First-principles data

Crystal & Space group & Case & Method & Result \\
\hline
CMo2 & P-3m1 & +0.75% biaxial strain in the (10-10) plane & WC & volume 12.5 Å3/atom \\
BaSrTe2 & R-3m & - & PBEsol & static dielectric constant 12.2 \\